Computed values

c-Si, C_Si–N_i, in its lowest form at each charge by DFT-HSE06 -> relaxation volume ΔV_rel of the +1 charge state, Fermi energy at the valence band edge -18.6 Å^3, relaxation volume (charge state +1, electron reservoir at the CBM) -21.5 Å^3, biaxial strain coefficient of the defect formation energy ((001) plane, tensile positive), lowest value over all orientations, charge state +1, Fermi energy at the valence-band edge 51 meV/%, max. slope of formation energy vs. (001) biaxial tensile strain across orientational variants of the defect, q = +1, EF = VBM 329 meV/%, strain derivative of the defect formation energy for uniaxial stress along [110] (tensile strain positive), charge state +1, EF at the VBM, minimum over defect orientations 11 meV/%, formation energy change per unit tensile strain under [110] uniaxial stress, highest value over orientations, q = +1, EF at the valence band maximum 223 meV/%
InGaZnO4 (P2/m), Mg on Zn's site, with its cations ordered, in its lowest form at each charge by DFT-HSE06 (remark: not checked against measurements) -> Ω_rel at q = 0 -0.8 Å^3, dE_f/dε for biaxial strain in the (001) plane, tension positive, q = 0 -11 meV/%, dE_f/dε (uniaxial stress ∥ [100], tensile ε > 0, q = 0) -6 meV/%
W (Im-3m), Vac_W center, in the lowest form on its migration path by DFT-PBEsol (remark: this method missed its lab check) -> relaxation volume -5.5 Å^3
3C-CSi (F-43m), H_i–H_i, in its lowest form at each charge by DD-r2SCAN (remark: not checked against measurements) -> Ω_rel at q = 0 8.2 Å^3, min. slope of formation energy vs. (001) biaxial tensile strain across orientational variants of the defect, charge 0 -168 meV/%, largest (most positive or least negative) strain derivative of the formation energy among defect orientations, (001) biaxial tension, q = 0 -150 meV/%, strain sensitivity of the defect formation energy under [110] uniaxial tensile stress, signed minimum over orientations (q = 0) -131 meV/%, strain derivative of the defect formation energy for uniaxial stress along [110] (tensile strain positive), charge state 0, maximum over defect orientations -47 meV/%
HfO2 (Pca21), F on O's site next to interstitial H, in its lowest form at each charge by DD-r2SCAN (remark: the pair may not be bound; not checked against measurements) -> relaxation volume ΔV_rel of the +2 charge state, Fermi energy at the valence band edge 2.6 Å^3, relaxation volume (charge state +2, electron reservoir at the CBM) 6.2 Å^3, sensitivity of the defect formation energy to biaxial tensile strain in the (001) plane, charge state +2, electron chemical potential at the VBM -45 meV/%, first derivative of the defect formation energy with respect to tensile strain, [100] uniaxial stress, q = +2, Fermi level pinned at the top of the valence band -57 meV/%
face-centered cubic Ir, Cd_Ir center by RPBE (remark: the same calculation in PBEsol missed its lab check) -> relaxation volume 4.4 Å^3, dE_f/dε for biaxial strain in the (111) plane, tension positive -138 meV/%, strain derivative of the defect formation energy under uniaxial tension along [100] -41 meV/%
AlNi (Pm-3m), Ta_Al center by DFT-r2SCAN -> relaxation volume V_rel calculated with a supercell of 216 lattice sites 7.1 Å^3, nearest defect atom–Ni distance 2.50 angstrom, Bader charge of the Ta defect atom 1.14 e
TiSi2 (Fddd), Ge on Si's site, with a the shortest axis and c the longest by DFT-r2SCAN -> relaxation volume V_rel calculated with a supercell of 192 lattice sites 2.7 Å^3, nearest defect atom–Ti distance 2.56 angstrom, Bader charge of the Ge defect atom -0.66 e
wurtzite ZnO (P63mc), interstitial F, in the lowest form on its migration path by DFT-r2SCAN (remark: a rival form or path lies close; not checked against measurements) -> relaxation volume ΔV_rel of the -1 charge state, Fermi energy at the valence band edge 5.5 Å^3, relaxation volume (charge state -1, electron reservoir at the CBM) 3.9 Å^3
monoclinic O2Zr, Os_Zr center, in its lowest form at each charge by DFT-r2SCAN (remark: not checked against measurements) -> Ω_rel at q = 0 -0.8 Å^3
bixbyite In2O3 (Ia-3), vacancy of O, in its lowest form at each charge by DD-r2SCAN (remark: not checked against measurements) -> relaxation volume ΔV_rel of the +1 charge state, Fermi energy at the valence band edge 1.9 Å^3, relaxation volume (charge state +1, electron reservoir at the CBM) 7.6 Å^3
diamond (C), B_C–Mg_C, in its lowest form at each charge by DD-r2SCAN -> relaxation volume ΔV_rel of the +1 charge state, Fermi energy at the valence band edge 10.6 Å^3, relaxation volume (charge state +1, electron reservoir at the CBM) 11.5 Å^3, sensitivity of the defect formation energy to biaxial tensile strain in the (001) plane, charge state +1, electron chemical potential at the VBM -556 meV/%, first derivative of the defect formation energy with respect to tensile strain, [110] uniaxial stress, q = +1, Fermi level pinned at the top of the valence band -275 meV/%
bcc Ta, Sn_Ta–Vac_Ta, in the lowest form on its migration path by RPBE (remark: a rival form or path lies close; the same calculation in PBEsol missed its lab check) -> relaxation volume -5.0 Å^3
B1 NZr, Ta_Zr–Vac_Zr, in the lowest form on its migration path by DFT-r2SCAN (remark: a rival form or path lies close; not checked against measurements) -> relaxation volume -6.4 Å^3
NiSi (Pnma), Pd on Ni's site by DFT-r2SCAN -> relaxation volume V_rel calculated with a supercell of 192 lattice sites 6.1 Å^3, nearest defect atom–Si distance 2.35 angstrom, Bader charge of the Pd defect atom -0.93 e
α-quartz GeO2 (P3121), P on Ge's site, in its lowest form at each charge by DFT-r2SCAN (remark: not checked against measurements) -> relaxation volume ΔV_rel of the +1 charge state, Fermi energy at the valence band edge -10.4 Å^3, relaxation volume (charge state +1, electron reservoir at the CBM) -3.8 Å^3, sensitivity of the defect formation energy to biaxial tensile strain in the (001) plane, charge state +1, electron chemical potential at the VBM 40 meV/%, strain derivative of the defect formation energy for uniaxial stress along [100] (tensile strain positive), charge state +1, EF at the VBM, minimum over defect orientations 1 meV/%, formation energy change per unit tensile strain under [100] uniaxial stress, highest value over orientations, q = +1, EF at the valence band maximum 20 meV/%
RuAl (Pm-3m), off-center B on Ru's site by DFT-r2SCAN -> relaxation volume V_rel calculated with a supercell of 216 lattice sites 2.1 Å^3, nearest defect atom–Ru distance 2.10 angstrom, B defect-atom offset from the site center, Δr 1.03 angstrom, Bader charge of the B defect atom -0.76 e
beta-N4Si3, In_i center, in the lowest form on its migration path by DFT-PBEsol (remark: not checked against measurements) -> relaxation volume ΔV_rel of the +1 charge state, Fermi energy at the valence band edge 7.0 Å^3, relaxation volume (charge state +1, electron reservoir at the CBM) 9.1 Å^3
Rh (Fm-3m), F–vacancy complex, F next to 9 Rh by DFT-r2SCAN (remark: rough, from a coarse k-mesh) -> relaxation volume -0.6 Å^3
theta-Al2O3, Mg_Al center, in its lowest form at each charge by DFT-r2SCAN (remark: not checked against measurements) -> relaxation volume ΔV_rel of the -1 charge state, Fermi energy at the valence band edge 5.3 Å^3, relaxation volume (charge state -1, electron reservoir at the CBM) -1.9 Å^3, sensitivity of the defect formation energy to biaxial tensile strain in the (001) plane, charge state -1, electron chemical potential at the VBM -114 meV/%, first derivative of the defect formation energy with respect to tensile strain, [100] uniaxial stress, q = -1, Fermi level pinned at the top of the valence band -22 meV/%
Cu (Fm-3m), Cd_Cu center by RPBE (remark: the same calculation in PBEsol missed its lab check) -> relaxation volume 9.3 Å^3, dE_f/dε for biaxial strain in the (111) plane, tension positive -94 meV/%, strain derivative of the defect formation energy under uniaxial tension along [100] -13 meV/%
zircon-type HfO4Si, Si_Hf center, in its lowest form at each charge by DFT-r2SCAN (remark: not checked against measurements) -> relaxation volume ΔV_rel of the -2 charge state, Fermi energy at the valence band edge 10.6 Å^3, relaxation volume (charge state -2, electron reservoir at the CBM) 2.6 Å^3, sensitivity of the defect formation energy to biaxial tensile strain in the (001) plane, charge state -2, electron chemical potential at the VBM -184 meV/%, strain derivative of the defect formation energy for uniaxial stress along [100] (tensile strain positive), charge state -2, EF at the VBM, minimum over defect orientations -92 meV/%, formation energy change per unit tensile strain under [100] uniaxial stress, highest value over orientations, q = -2, EF at the valence band maximum -82 meV/%
α-quartz SiO2 (P3221), As on Si's site next to a vacancy of O, in its lowest form at each charge by DFT-r2SCAN (remark: not checked against measurements) -> Ω_rel at q = 0 -1.1 Å^3
wurtzite AlN (P63mc), P_N center, in its lowest form at each charge by DFT-HSE06 (remark: not checked against measurements) -> Ω_rel at q = 0 15.2 Å^3, dE_f/dε for biaxial strain in the (001) plane, tension positive, q = 0 -296 meV/%, dE_f/dε (uniaxial stress ∥ [100], tensile ε > 0, q = 0) -105 meV/%
HfZrO4 (Pc), interstitial B, an ordered alloy, in the lowest form on its migration path by DFT-r2SCAN (remark: a rival form or path lies close; not checked against measurements) -> relaxation volume ΔV_rel of the +3 charge state, Fermi energy at the valence band edge 8.9 Å^3, relaxation volume (charge state +3, electron reservoir at the CBM) 15.2 Å^3
HfSi (Pnma), interstitial Si, in an open site, not as a dumbbell, lowest such form found by DFT-r2SCAN -> relaxation volume V_rel calculated with a supercell of 96 lattice sites 18.2 Å^3, Q_Bader(Si_i) -0.98 e
hexagonal GaN, B_Ga–F_i, in its lowest form at each charge by DD-r2SCAN (remark: not checked against measurements) -> relaxation volume ΔV_rel of the -1 charge state, Fermi energy at the valence band edge 2.3 Å^3, relaxation volume (charge state -1, electron reservoir at the CBM) -3.7 Å^3, sensitivity of the defect formation energy to biaxial tensile strain in the (001) plane, charge state -1, electron chemical potential at the VBM 270 meV/%, first derivative of the defect formation energy with respect to tensile strain, [100] uniaxial stress, q = -1, Fermi level pinned at the top of the valence band 91 meV/%
Au (Fm-3m), Nb on Au's site by DFT-r2SCAN (remark: its electronic state is unsure) -> relaxation volume V_rel calculated with a supercell of 216 lattice sites 0.6 Å^3, nearest defect atom–Au distance 2.88 angstrom, Bader charge of the Nb defect atom 1.56 e
fluorite-type CoSi2, In_Co center by RPBE (remark: not checked against measurements) -> relaxation volume 20.2 Å^3, dE_f/dε for biaxial strain in the (001) plane, tension positive -161 meV/%, strain derivative of the defect formation energy under uniaxial tension along [100] -50 meV/%
SiTa2 (I4/mcm), Si_i center by DFT-r2SCAN (remark: a host atom left its site as it relaxed) -> relaxation volume V_rel calculated with a supercell of 192 lattice sites 17.6 Å^3, nearest defect atom–Ta distance 2.24 angstrom, Bader charge of the Si defect atom -0.48 e
monoclinic Ga2O3, Ca_Ga center, in its lowest form at each charge by HSEsol (remark: not checked against measurements) -> Ω_rel at q = 0 10.7 Å^3
zircon (O4SiZr), Vac_Si center, in its lowest form at each charge by DD-r2SCAN (remark: the same atoms are lower as another defect; a doubtful state; not checked against measurements) -> Ω_rel at q = 0 4.4 Å^3